Within r²SCAN+U, Ca1 F5 Mo1 [C2/c, monoclinic] is found to have a dE_g/dP of 30.1 meV/GPa, a calculated change in band gap per unit volumetric strain of -2.22 eV, a calculated slope of the minimum direct gap vs. ln(V/V_0) of -2.40 eV, a volume dependence of the magnetic moment, ∂ln m/∂ln V of 0.02 and a bulk modulus under hydrostatic loading of 73.8 GPa.